Simulation summary

| formula | symmetry | system | functional | result |
|---|---|---|---|---|
| HfCoGe | Pnma | +3% (010) biaxial strain | PET-OMat-S (machine-learned potential) | V/N 15.6 Å³ per atom |
| Mn2S3 | R-3c | at p = 3 GPa | mBEEF | DOS near EF (about ±0.2 eV) 0.423 states/eV per atom; largest atomic spin magnetic moment 2.657 Bohr magnetons |